compound & symmetry & functional & result \\
\hline
TaNbC & Cm, No. 8 & PBEsol & D(E) averaged from about 0.4 eV below to about 0.4 eV above E$_F$ 0.435 states/eV per atom; modulus of rigidity (Hill average) 140.8 GPa; Hill-averaged Young's modulus 360.1 GPa; highest Γ-point phonon frequency of the simulation cell 685.4 cm-1; mixing energy relative to Nb$_2$C and Ta$_2$C in the P$\bar{3}$1m structure -2.685 meV atom⁻¹; VRH Poisson's ratio 0.278 \\
Sr$_2$Au$_3$Si & Pmm2, No. 25 & PBEsol & D(E) averaged from about 0.4 eV below to about 0.4 eV above E$_F$ 0.457 states/eV per atom; highest Γ-point phonon frequency of the simulation cell 324.4 cm-1 \\
Sc$_4$FeRu$_3$ & Im$\bar{3}$m, No. 229 & MS0 & D(E) averaged from about 0.4 eV below to about 0.4 eV above E$_F$ 0.696 states/eV per atom; spin polarization ratio near the Fermi energy -29.60 %; largest local spin magnetic moment μ$_{spin}$ 2.864 Bohr magnetons \\
BaGd$_2$O$_3$ & C2/m, No. 12 & HSE06 & D(E) averaged from about 0.4 eV below to about 0.4 eV above E$_F$ 0.292 states/eV per atom; largest local spin magnetic moment μ$_{spin}$ 7.012 Bohr magnetons \\
LiCoBr$_4$ & I$\bar{4}$, No. 82 & AM05 & D(E) averaged from about 0.4 eV below to about 0.4 eV above E$_F$ 0.520 states/eV per atom; largest local spin magnetic moment μ$_{spin}$ 2.566 Bohr magnetons \\
Ir6Cu3MgZn2 & Cmm2 & LDA & D(E) averaged from about 0.4 eV below to about 0.4 eV above E$_F$ 0.733 states/eV per atom \\
WCo3AlCu & I4/mmm & LDA & D(E) averaged from about 0.4 eV below to about 0.4 eV above E$_F$ 1.047 states/eV per atom; spin polarization ratio near the Fermi energy -9.98 %; largest local spin magnetic moment μ$_{spin}$ 0.292 Bohr magnetons \\
Ba$_2$In$_6$BiSb & Amm2, No. 38 & r2SCAN & D(E) averaged from about 0.4 eV below to about 0.4 eV above E$_F$ 0.410 states/eV per atom; highest Γ-point phonon frequency of the simulation cell 146.5 cm-1; mixing energy relative to BaIn$_3$Bi and BaIn$_3$Sb in the I4mm structure 0.180 meV atom⁻¹ \\